Calculated properties

| Formula | System | Theory | Remark | Result |
|---|---|---|---|---|
| Si(100)-(2×1), with one Cl on each dimer atom | reaction HfCl4 → HfCl3* + Cl* (opening one of the surface's Si-Si bonds), 1.18 nm² cell | r²SCAN+rVV10 | this method missed its lab check on barriers; a higher saddle may lie on the way; a lower path may exist; the saddle covers only part of the step | ETS − EIS, with the adsorbed state as initial state (IS) 2.34 eV; transition-state energy relative to the separated reactants 2.00 eV |
| a-Ta2O5 with an OH site density of 4.7 sites/nm² | reaction C5H7O2* + H* → Hacac at a full inhibitor layer of acetylacetone (enol) (bound by Hacac + OH* → C5H7O2* + H2O; 3.1 per nm²), 1.27 nm² supercell | optB88-vdW//r²SCAN+rVV10 | r2SCAN+rVV10 missed its lab check on layers' densities and losses; a higher saddle may lie on the way; one patch of a glass that a learned potential made; other bonds change too; the slab has a lower form | activation barrier 1.20 eV |
| α-cristobalite SiO2(101) at a single-silanol coverage of 4.9 groups/nm² | etch step (*NH)2(*O)SiF + H2O(g) → (*NH)2SiF(OH) + *OH (H2O breaking the Si-O back bond; NH in place of two of the site's O neighbours), 1.63 nm² surface cell | r²SCAN+rVV10 | this method missed its lab check on barriers | E(TS) − E(adsorbed reactants) 1.93 eV; transition-state energy relative to the separated reactants 1.22 eV; reverse activation energy 1.09 eV |
| 4H-SiC(000-1) with single-bilayer steps and hydrogen passivation everywhere but the reaction site | reaction C2H5* → H* + C2H4(g) (β-hydride elimination; the group's β H atom goes to the Si atom that bore the alkyl) at two neighbouring atoms of a step's edge (Si-C2H5 and Si-H), 2.62 nm² surface cell | ωB97M-V//r²SCAN+rVV10 | not checked against measurements | activation energy 3.54 eV; reverse barrier from the adsorbed products 2.50 eV |
| uncovered Pd(111) surface | reaction MoO2Cl2 → MoO2Cl* + Cl* (dissociative adsorption), 1.05 nm² surface cell | rev-vdW-DF2//r²SCAN+rVV10 | r2SCAN+rVV10 missed its lab check on barriers; a barrierless path may exist; its electronic state is in doubt | surface reaction barrier from the adsorbed reactant, E_act 0.00 eV; transition-state energy relative to the separated reactants -1.21 eV; reverse activation energy 0.42 eV; effective energy barrier (largest climb from any state to any later state on the path) 0.00 eV |
| Si0.5Ge0.5(100)-(2×1) with its dimer atoms each bearing one H | etch step (*Ge)(*GeH)(*Si)SiH + HF(g) → (*Ge)(*Si)SiHF + *GeH2 (HF breaking the Si-Ge dimer bond), Si site, starting bonds (Å): H 1.49, Si 2.36, Ge 2.40, Ge 2.45, cell 1.22 nm² | rev-vdW-DF2//r²SCAN+rVV10 | r2SCAN+rVV10 missed its lab check on barriers; one random arrangement of the alloy | forward activation barrier starting from the adsorbed reactant 1.32 eV; transition-state energy relative to the separated reactants 1.13 eV; reverse activation energy 2.20 eV; overall activation barrier (maximum energy increase from any state to a subsequent one) 1.32 eV |
| hydrogen-covered Si(001)-(2×1) surface, apart from the reaction site, with one phosphorus atom in the nearest equivalent top-layer site that has no bond to the reaction site | reaction SiHCl3(g) → SiHCl2* + Cl* (dissociative adsorption) at the two atoms of one dimer (bare Si and bare Si), P site unoccupied by H, 2.36 nm² periodic cell | HSE06-D3(BJ)//r²SCAN+rVV10 | r2SCAN+rVV10 missed its lab check on barriers | surface reaction barrier from the adsorbed reactant, E_act 0.14 eV; transition-state energy relative to the separated reactants -0.40 eV; reverse activation energy 2.24 eV; effective energy barrier (largest climb from any state to any later state on the path) 0.14 eV |
| hydroxylated tetragonal SrTiO3(001), SrO-ended, with 3.3 OH that bridge two Sr and 3.3 lattice OH per nm² | etch step *Sr + *OH + HF(g) + NH3(g) → *Sr-F + H2O(g) + NH3(g) (HF turning OH into H2O, with NH3 as the proton's relay, with its F going to Sr), 1.21 nm² surface cell | rev-vdW-DF2//r²SCAN+rVV10 | not checked against measurements; a barrierless path may exist; a higher saddle may lie on the way; the saddle covers only a later part of the step; the saddle may be that of another motion; the surface is metastable, as it has a lower form | activation energy from the initial state 0.03 eV; transition-state energy relative to the separated reactants -1.54 eV; overall activation energy with desorption included, taken as the largest climb from any state to a later one 1.16 eV |
| amorphous RuO2 film on Ru(0001) bearing 3.8 OH/nm² (model of the native oxide on Ru) | reaction pyridine → C5H5N* (in which its C bonds to the surface's O), 1.57 nm² supercell | RPBE//r²SCAN+rVV10 | r2SCAN+rVV10 missed its lab check on barriers; a higher saddle may lie on the way; includes a rearrangement of the surface; its electronic state is in doubt; one patch of a glass that a learned potential made | ETS − EIS, with the adsorbed state as initial state (IS) 1.93 eV |
| bare Re(0001) | etch step NF3(g) → F (on 1 Re) + NF2 (on 1 Re) (NF3 breaking its N-F bond), 1.05 nm² cell | rev-vdW-DF2//r²SCAN+rVV10 | not checked against measurements | forward activation barrier starting from the adsorbed reactant -0.02 eV; transition-state energy relative to the separated reactants -0.45 eV; reverse activation energy 2.40 eV; overall activation barrier (maximum energy increase from any state to a subsequent one) 0.00 eV |
| a-Al2O3 with an OH site density of 7.2 sites/nm² | reaction O-H* + ZnEt2 → O-ZnEt* + C2H6 (ZnEt2 = diethylzinc), 1.11 nm² supercell | ωB97M-V//r²SCAN+rVV10 | r2SCAN+rVV10 missed its lab check on barriers; one patch of a glass that a learned potential made; the slab has a lower form | ETS − EIS, with the adsorbed state as initial state (IS) 0.59 eV; transition-state energy relative to the separated reactants -0.57 eV |
| monoclinic HfO2(001) with 7.6 bridging OH nm⁻² | etch step *Hf + *OH + HI(g) → *Hf-I + H2O(g) (HI turning OH into H2O), 1.06 nm² surface cell | r²SCAN+rVV10 | not checked against measurements; a barrierless path may exist | forward activation barrier starting from the adsorbed reactant 0.12 eV; transition-state energy relative to the separated reactants -0.36 eV; reverse barrier from the adsorbed products 0.62 eV; overall activation energy with desorption included, taken as the largest climb from any state to a later one 1.27 eV |
| clean TiN(100) | reaction [C4H9O3P]H* + Ru(EtCp)(dmpd) → [C4H9O3P]Ru(EtCp)* + Hdmpd (Ru(EtCp)(dmpd) = (2,4-dimethylpentadienyl)(ethylcyclopentadienyl)ruthenium) at a full inhibitor layer of butylphosphonic acid (bound by BuPO3H2 → PC4H10O3* + ½ H2; 5.6 per nm²), 1.78 nm² supercell | optB88-vdW//r²SCAN+rVV10 | not checked against measurements; from a constrained structure, not a true saddle; its electronic state is in doubt | ETS − EIS, with the adsorbed state as initial state (IS) 8.81 eV |
| β-Si3N4(0001) with 6.0 OH and 6.0 NH per nm², carrying the product of O-H* + MoF6 → O-MoF5* + HF | reaction MoF5* + H2 → MoHF4* + HF, 1.50 nm² supercell | HSE06-D3(BJ)//r²SCAN+rVV10 | not checked against measurements; the slab has a lower form | ETS − EIS, with the adsorbed state as initial state (IS) 1.46 eV; transition-state energy relative to the separated reactants 1.40 eV; reaction energy to the adsorbed products, relative to the separated reactants 0.42 eV; ΔEr for non-interacting reactants going to non-interacting products 0.90 eV; desorption energy of the gaseous by-product 0.48 eV |
| bare W(110) slab | reaction Mo(PhEt)2 → C16H19Mo* + H* (by C-H scission; Mo(PhEt)2 = bis(ethylbenzene)molybdenum) at a full inhibitor layer of butanethiol (bound by BuSH → C4H9* + S* + ½ H2; 2.7 per nm²), less one molecule per cell,, 1.48 nm² supercell | optB88-vdW//r²SCAN+rVV10 | not checked against measurements | ETS − EIS, with the adsorbed state as initial state (IS) 0.53 eV |
| H-terminated GaN(0001) apart from the reaction site | reaction H2(g) + C2H5* → H* + C2H6(g) (exchange with a surface group; the molecule's H atom bonds to the surface group's C atom, and the rest of the molecule stays on the surface) at a surface Ga atom, θ_H = 0.75 ML, neighbouring Ga site occupied by H, cell area 1.05 nm² | ωB97M-V//r²SCAN+rVV10 | not checked against measurements | surface reaction barrier from the adsorbed reactant, E_act 1.28 eV; transition-state energy relative to the separated reactants 1.02 eV; reverse barrier from the adsorbed products 1.56 eV; overall reaction barrier, maximum energy rise from any state to a subsequent state, including product desorption 1.28 eV |
| bare Mo(110) slab | reaction Ta(NMe2)5 → TaC8H23N4* + C2H6N* + H* (in which further bonds part too; Ta(NMe2)5 = pentakis(dimethylamido)tantalum), 1.12 nm² supercell | optB88-vdW//r²SCAN+rVV10 | r2SCAN+rVV10 missed its lab check on barriers; a lower path may exist; other bonds change too; the adsorbed molecule has a nearly broken bond | ETS − EIS, with the adsorbed state as initial state (IS) 0.37 eV |
| unpassivated clean AlAs(110) surface | reaction AsH3(g) → AsH2* + H* (dissociative adsorption; AsH2 goes to the Al atom and H to the As atom) at two bonded surface atoms (bare Al and bare As), 1.36 nm² surface cell | ωB97M-V//r²SCAN+rVV10 | r2SCAN+rVV10 missed its lab check on barriers; a higher saddle may lie on the way | surface reaction barrier from the adsorbed reactant, E_act 1.44 eV; transition-state energy relative to the separated reactants 0.61 eV; reverse activation energy 0.89 eV |
| Cl/Ge(001)-(2×1) | reaction SiH4(g) + Cl* → H* + SiH3Cl(g) (exchange with a surface group; the two bonds swap partners) at a surface Sn atom next to Ge, 2.56 nm² surface cell | HSE06-D3(BJ)//r²SCAN+rVV10 | not checked against measurements | surface reaction barrier from the adsorbed reactant, E_act 1.26 eV; transition-state energy relative to the separated reactants 1.03 eV; reverse barrier from the adsorbed products 1.26 eV; overall reaction barrier, maximum energy rise from any state to a subsequent state, including product desorption 1.26 eV |
| bare Cu(111) slab | reaction HfCpCl3 → HfCl3* + C5H5* (HfCpCl3 = trichloro(cyclopentadienyl)hafnium), 0.88 nm² supercell | rev-vdW-DF2//r²SCAN+rVV10 | r2SCAN+rVV10 missed its lab check on barriers | ETS − EIS, with the adsorbed state as initial state (IS) 0.97 eV; transition-state energy relative to the separated reactants 0.31 eV |
| Si36O75H6 model of amorphous SiO2 with a 1:6 OH-to-Si ratio | reaction Si-OH + HF → Si-F + H2O of one molecule with one Si-OH bond, at one 1.62 Å bond in a linkage with Si–O–H angle 122°, chosen for a low saddle-point energy, nearest neighbours 4 O for the attacked Si and 1 H plus 1 Si for the leaving O | r²SCAN on r²SCAN+rVV10 geometries | barely checked against measurements; the glass is a bond-switching model; probably about 0.2 eV too low, to judge by coupled cluster on molecules; the highest of 2 saddles | E_act with respect to the molecule's most favorable state next to the bond 0.92 eV |
| H-covered Ge(111) | reaction SiH2Cl2(g) + H* → SiHCl2* + H2(g) (exchange with a surface group; the two bonds swap partners) at a surface Ge atom, 1.25 nm² surface cell | RPBE//r²SCAN+rVV10 | not checked against measurements | surface reaction barrier from the adsorbed reactant, E_act 2.33 eV; transition-state energy relative to the separated reactants 2.54 eV; reverse barrier from the adsorbed products 2.44 eV; overall reaction barrier, maximum energy rise from any state to a subsequent state, including product desorption 2.54 eV |
| bare Ru(0001) | reaction OctPO3H2 → C8H18O3P* + H* (by C-H scission; OctPO3H2 = octylphosphonic acid), 1.57 nm² cell | rev-vdW-DF2//r²SCAN+rVV10 | r2SCAN+rVV10 missed its lab check on barriers; crowded by its periodic images | ETS − EIS, with the adsorbed state as initial state (IS) 0.69 eV; transition-state energy relative to the separated reactants -1.18 eV |
| clean GaN:In (10-10) (one In on the closest like outermost-layer site not bonded to the site of interest) | reaction Ga(CH3)3(g) → Ga(CH3)2* + CH3* (dissociative adsorption; Ga(CH3)2 goes to the N atom and CH3 to the Ga atom) at two bonded surface atoms (bare Ga and bare N), 1.32 nm² surface cell | rev-vdW-DF2//r²SCAN+rVV10 | r2SCAN+rVV10 missed its lab check on barriers | surface reaction barrier from the adsorbed reactant, E_act 0.04 eV; transition-state energy relative to the separated reactants -1.33 eV; reverse activation energy 0.90 eV |